First-principles data

yttrium orthoaluminate in R-3c by DFT (PBE) → E_form -3.26 eV atom⁻¹ [expt.: YAlO3 (perovskite, Pnma): formation enthalpy -1813.4 kJ/mol, or -3.7589 eV/atom (298 K)]
Hf5Nb in Cm by MS2 (remark: doubtful: it includes the strain energy of another functional's geometry) → E_form 0.10 eV atom⁻¹
WNbMo2 in Fm-3m by DFT (r2SCAN) (remark: doubtful: it includes the strain energy of another functional's geometry) → E_form -0.11 eV atom⁻¹
WAs in P63mc by DFT (r2SCAN) (remark: doubtful: it includes the strain energy of another functional's geometry) → E_form 0.50 eV atom⁻¹
ordered Zr0.5Ti0.5Ge in Pmma by rSCAN (remark: doubtful: it includes the strain energy of another functional's geometry) → E_form -0.55 eV atom⁻¹
ScGaS3, isolated sheet by PET-OMat-S+D3(BJ) (machine-learned potential) → E_form -1.33 eV atom⁻¹
AlGaNAs in P3m1 by WC → E_form -0.46 eV atom⁻¹
AlGaNP in Pm, 1 + 1 superlattice by PET-MAD-S 1.6 (machine-learned potential) → E_form -0.56 eV atom⁻¹
L10 CoPt in P4/mmm, 1 + 1 superlattice by DFT (PBE) → E_form -0.08 eV atom⁻¹
ordered Sr3Sn0.5Ge0.5O in Pmma, 2 + 2 superlattice by DFT (PBEsol) → E_form -1.52 eV atom⁻¹
La2CF in R-3m by DFT (LDA) → E_form -1.58 eV atom⁻¹
ordered K2AgAs0.5P0.5 in C2/m, 2 + 2 superlattice by PET-OMAD-S (machine-learned potential) → E_form -0.35 eV atom⁻¹